Computed values

[PBEsol] TaWCo8Cu2 [P-4m2], 1 + 1 superlattice: volume = 11.2 Å3/atom
[r2SCAN] GaIrRuTi [#166], superlattice, 4/4 stacking: volume = 14.1 Å3/atom
[PBEsol] CdPRu₂ [#63]: volume = 15.0 Å3/atom
[PBEsol] BaCaOSnSr [#47], superlattice, 1/1 stacking: volume = 26.8 Å3/atom
[HSE06] CaSSeY [#99], superlattice, 4/4 stacking: volume = 23.1 Å3/atom
[LDA] Al₆TiZr [#107], superlattice, 1/1 stacking: volume = 15.7 Å3/atom
[r2SCAN+D3(BJ)] CuAuS2F2 [P2/m], 1 + 1 superlattice: volume = 17.0 Å3/atom
[PET-OMat-S (machine-learned potential)] Cu₃MnNi₂Pd₂ [#123], superlattice, 2/2 stacking (remark: not the ground state): volume = 12.6 Å3/atom
[PET-MAD-S 1.6 (machine-learned potential)] AgBaBiPdSb [#28], superlattice, 2/2 stacking: volume = 26.7 Å3/atom
[r2SCAN] PdPtSi [#129]: volume = 15.0 Å3/atom
[MACE-MPA-0 (machine-learned potential)] Ir₄PdV [#12]: volume = 14.3 Å3/atom
[r2SCAN] As₂Cs₅K [#187]: volume = 46.8 Å3/atom